DFT results

Crystal  Space group  Case  Functional  Band gap of the bands used, in HSE06 with spin-orbit coupling [eV]
AuBeCuSiTe4  I-4  temperature: 600, bands: hse06, carriers: electrons, doping: 19  r²SCAN's bands fitted to HSE06's (with spin-orbit coupling)  1.17